Computed values

HfZr2SeS5 (space group #8) by HSE06+D3 → alloy formation enthalpy from the P-31m parent compounds HfZr2Se6 and HfZr2S6 1.177 meV atom⁻¹